formula	space group	case	method	remark	result
a free-standing (110) film of 6 cation layers cut from tetragonal (P42/nmc) ZrO2	-	indexed on a 3.6 × 3.6 × 5.2 Å cell, with 2 NH3 taken up on each face per 26 Å² cell	r²SCAN on r²SCAN+rVV10 geometries	not checked against measurements	energy of the crystal that it was cut from relative to the bulk monoclinic (P21/c) phase 79.8 meV per cation
tetragonal In	#139	body-centred tetragonal structure, in tension along [001], other stresses relaxed	RPBE	in r2SCAN the structure is unstable, or nearly so, even before it's strained	true tensile stress (at 30% tensile strain) 3.09 GPa; true tensile stress (at 32.5% tensile strain) 3.26 GPa; true tensile stress (at 35% tensile strain) 3.38 GPa; true tensile stress (at 37.5% tensile strain) 3.47 GPa; true tensile stress (at 40% tensile strain) 3.53 GPa; true tensile stress (at 42.5% tensile strain) 3.56 GPa
bare Si(100), with buckled dimers (p(2×2))	-	etch step (*Si)2(*SiBr)SiBr → (*Si)2SiBr2 + *Si (Br moving from its neighbour; once the site has reacted with 1 Br2), 1.18 nm² cell	HSE06-D3(BJ)//r²SCAN+rVV10	not checked against measurements; other bonds change too; the product isn't quite the equation's	reaction energy 0.43 eV
dissociation of adsorbed AlClF2 into AlClF* and F* on Al-terminated RuAl(100)	-	-	RPBE//rev-vdW-DF2	this method puts whole depositions too far uphill	reaction energy (each species adsorbed separately) 0.70 eV
the gas-phase dissociative ionization e⁻ + VCl4 → VCl3 + Cl⁺ + 2 e⁻	-	-	CCSD(T)//ωB97X-D3(BJ)	not checked against measurements; some of this molecule's thresholds have a large triples correction	thermochemical threshold energy at 0 K 16.10 eV
Ru(PF3) adsorbed on Ru(0001) with a precoverage of 5.9 CO nm⁻²	-	lateral cell area: 1.02 nm²	rev-vdW-DF2	-	shortest bond from adsorbate Ru to surface Ru 2.57 Å; Ru-P bond length within the adsorbate 2.22 Å; longest F-P bond length within the adsorbate 1.58 Å
gaseous SbMe2I	-	-	PBE0-D3(BJ)	-	dipole moment 2.79 D; HOMO energy -6.79 eV; computed HOMO-LUMO gap 5.17 eV; zero-point energy 191.9 kJ/mol; standard entropy at 298 K 377 J/(mol K); harmonic wavenumber of the strongest infrared band 526 cm-1
rutile SnO2	#136	indium on the tin site, charge state -1, free-carrier scattering neglected, defect concentration 1 × 10²⁰ cm⁻³	PBEsol (partly with r²SCAN force constants) + T-matrix and Boltzmann transport	the same calculation in r2SCAN missed its lab check on dopants that give free carriers	mean phonon-defect scattering rate from the mass change alone (1.5 THz) 0.0011 ns⁻¹; mean phonon-defect scattering rate from the mass change alone (2 THz) 0.0046 ns⁻¹; mean phonon-defect scattering rate from the mass change alone (3 THz) 0.062 ns⁻¹; mean phonon-defect scattering rate from the mass change alone (4 THz) 0.12 ns⁻¹; mean phonon-defect scattering rate from the mass change alone (6 THz) 0.088 ns⁻¹; mean phonon-defect scattering rate from the mass change alone (8 THz) 0.15 ns⁻¹
AlN	-	phosphorus on the nitrogen site, charge +1, spin 1/2, about C3v symmetry, nucleus: Al with 3 N at 1.85 Å and 1 P at 2.42 Å, 2.42 Å from the atom with the most spin	hybrid DFT (HSE06)	-	quadrupole coupling eQVzz/h of ²⁷Al 20.1 MHz; field-gradient asymmetry η 0.00; net spin on the atom (in its Voronoi cell) 0.075 electrons; net s spin on the atom (in its PAW sphere) -0.003 electrons; net p spin on the atom (in its PAW sphere) 0.016 electrons; net d spin on the atom (in its PAW sphere) 0.017 electrons
reaction Rh(C2H4)2(Cp)* → Rh(cyclo[CCHCHCHCH])(C2H4)2* + H* on Rh(111)	-	-	harmonic transition-state theory on rev-vdW-DF2	this method missed its lab check on barriers	log10 of the forward rate constant in s⁻¹ (200 °C) 7.9; log10 of the forward rate constant in s⁻¹ (300 °C) 8.8; log10 of the forward rate constant in s⁻¹ (400 °C) 9.4; log10 of the backward rate constant in s⁻¹ (300 °C, per site at unit coverages) -7.1; log10 of the reaction probability per collision from the gas (300 °C) 0.0
hydroxylated anatase TiO2(001) surface (4.7 terminal OH/nm²)	-	Zn atom (in C2H5Zn; bonded to C, and to 2 O of the surface) of the adsorbed product of the step O-H* + ZnEt2 → O-ZnEt* + C2H6, at a coverage of 0.78/nm²	r²SCAN on r²SCAN+rVV10 geometries	the real surface's full reconstruction is left out; the product may have lower forms	Bader charge of Zn (ground state) 1.02 e; Bader charge of Zn (with the core hole, counting its charge) 1.59 e; adsorbate's gain of Bader electrons with the core hole (which overstates the charge transfer) 0.22
[SeO3(OH)]- in aqueous media	-	singlet with a tetrahedral ligand arrangement	B3LYP-D4/C-PCM with no outer waters	-	highest harmonic wavenumber 3704 cm-1
aqueous cleavage of the Ge-O bond of Ge(GeH3)3-OH (a cluster model of germanium) by F⁻	-	3 additional explicit water molecules, 1 M etchant, associative mechanism	LC-ωPBE-D3(BJ)/SMD//B3LYP-D4	this method missed its lab check	Gibbs energy barrier at 25 °C (largest rise from the reactants or any minimum reached first) 79.9 kJ/mol; log10 of the Eyring rate per bond in s⁻¹ (25 °C, 1 mol/L of etchant) -1.2
cleavage of the Ge–O bond by aqueous F⁻ in the GeCl(OH)2-OGeH3 cluster model of GeO2	-	3 additional explicit water molecules, 1 M etchant, associative mechanism	PBE0-D3(BJ)/SMD//B3LYP-D4	this method missed its lab check; the change with temperature is unreliable	log10 of the Eyring rate per bond in s⁻¹ (80 °C, 1 mol/L of etchant) 2.4
polar orthorhombic (Pca21) ZrO2 with Ba on 3.12% of the cation sites and compensating vacancies on 1.56% of the O sites	-	(001) film at -2% biaxial strain, one quasi-random Zr31BaO63 cell, uniform polarization reversal with the polar and spacer layers swapping roles	HSE06 on r²SCAN+rVV10 geometries	not checked against measurements	switching barrier 58.8 meV per formula unit
aqueous oxidation of the Si-Si bond of SiH(OH)-SiH2 in the ring SiH(OH)(SiH2)4 (a cluster model of amorphous silicon) by HO2⁻	-	microsolvated by 3 additional H2O, c(etchant) = 1 mol/L, oxidation in multiple steps	r²SCAN-D4/SMD//B3LYP-D4	this method missed its lab check	Gibbs energy of the reactant complex relative to the separated reactants (25 °C) -19.0 kJ/mol; Gibbs energy of the first transition state relative to the separated reactants (Si-O forms, 25 °C) 10.6 kJ/mol; Gibbs energy of the intermediate relative to the separated reactants (adduct, 25 °C) -11.5 kJ/mol; Gibbs energy of the second transition state relative to the separated reactants (Si-O forms, Si-Si breaks, O-O breaks and H transfer, 25 °C) -18.3 kJ/mol; Gibbs energy of the product complex relative to the separated reactants (25 °C) -529.3 kJ/mol
an O vacancy with added Cl near the interface of amorphous Al2O3 on bixbyite In2O3(001)	-	1.9 Å into the amorphous Al2O3 from interface 1	HISS	one site in one model; includes a wider rearrangement of the stack; a lower structure may be missing; not checked against measurements	passivation reaction energy (negative if exothermic) exchanging atoms with Cl2 molecules (Fermi level at mid-gap of bixbyite In2O3) 0.88 eV; passivation reaction energy (negative if exothermic) from HCl, releasing 1/2 H2 (Fermi level at mid-gap of bixbyite In2O3) 1.90 eV
Si–O scission in SiH3-OH by HF(aq)	-	3 additional explicit water molecules, 1 M etchant, associative mechanism	DLPNO-CCSD(T)/CBS//B3LYP-D4 plus ωB97M-V/SMD solvation	this method missed its lab check; the change with temperature is unreliable	log10 of the Eyring rate per bond in s⁻¹ (80 °C, 1 mol/L of etchant) 1.8
F_i at the (101) twin boundary in TiSi2 (C54)	-	areal solute density 1.24 atoms/nm², lattice parameters ordered a < b < c	r²SCAN + Landauer transport	this method missed its lab check on pure metals' clean boundaries; may not be converged	specific resistance added to the clean boundary's 0.125 fΩ m²; specific resistance 1.11 fΩ m²; mean electron reflection probability 41.6 %; Landauer conductance per area 0.3756 ×10¹⁵ S/m²
amorphous In-Ga-Zn oxide (In:Ga:Zn = 4:2:3)	-	O atom (neighbours Zn at 1.89 Å (which has 4 O), In at 2.07 Å (4 O), In at 2.15 Å (6 O); 2.56 Å from the defect) at interstitial H (charge -1; as H on metal; nearest metals In at 1.8 Å, In at 2.0 Å, Ga at 2.8 Å, Zn at 3.3 Å and Zn at 3.4 Å)	r²SCAN ΔSCF	not checked against measurements; a learned potential made the glass; usually not the lowest form at this charge; includes a lasting rearrangement of the glass; without the cell's charged background, about 0.2 eV higher per unit of positive charge	core-level O 1s binding-energy shift (relative to its element's mean in the defect-free film) -0.40 eV
wurtzite-structure AlN containing 25 at.% magnesium and 12.5 at.% tantalum relative to total cations	-	zero stress, single Al30Mg12Ta6N48 SQS, homogeneous polarization switching via the nonpolar h-BN-like phase	HSE06 on r²SCAN+rVV10 geometries	not checked against measurements	switching barrier 70.7 meV per formula unit
bare (111) face of copper	-	reaction Hf(NMe2)4 → C8H23HfN4* + H* (by C-H scission; Hf(NMe2)4 = tetrakis(dimethylamido)hafnium) at a full inhibitor layer of 3-hexyne (bound by hexyne → C6H9* + ½ H2; 2.7 per nm²), less one molecule per cell,, 10 Pa gas pressure, 1.48 nm² cell	transition-state theory on r²SCAN+rVV10	not checked against measurements; an unconfirmed saddle; the inhibitors move aside, over an unknown barrier; with estimated vibrations	Arrhenius activation energy of the reaction from the adsorbed state (250 °C) 1.03 eV; log10 of the prefactor of the reaction from the adsorbed state in s⁻¹ (250 °C) 9.9; log10 of the rate constant of the reaction from the adsorbed state in s⁻¹ (250 °C) 0.0; log10 of the reverse rate constant in s⁻¹ (250 °C) 9.1; log10 of the reaction probability per collision (250 °C) -11.3
amorphous Ga-Zn oxide (Ga:Zn = 1:1)	-	O atom (of a hydroxyl; neighbours Ga at 1.90 Å (which has 3 O), Zn at 1.96 Å (4 O); H at 1.008 Å; 1.01 Å from the defect) at interstitial H (charge -1; as a hydroxyl; nearest metals Ga at 2.2 Å, Ga at 2.4 Å, Zn at 2.4 Å, Zn at 2.6 Å and Zn at 2.7 Å)	DFT (r2SCAN)	such values missed their lab check; a learned potential made the glass; metals trap two of the electrons, and in HSE06 such forms are almost never as stable as charge +1; includes a lasting rearrangement of the glass	quadrupole coupling C_Q of ¹⁷O 4.49 MHz; field-gradient asymmetry η 0.39
gas-phase reaction Ga(iPr-amd) → Ga + iPr-amd	-	iPr-amd: N,N'-diisopropylacetamidinato	ωB97M(2)//PBE0-D3(BJ)	not checked against measurements	bond dissociation enthalpy at 298 K 363.3 kJ/mol